First-principles data

As2Mg4Te (space group R-3m, rhombohedral) was studied in HSE06+D3, where its magnetic moment per atom equals 0.00 Bohr magnetons per atom.

Ba3Ge4Mg4 (space group Immm, orthorhombic) was studied in r²SCANh, where its magnetic moment per atom equals 0.00 Bohr magnetons per atom.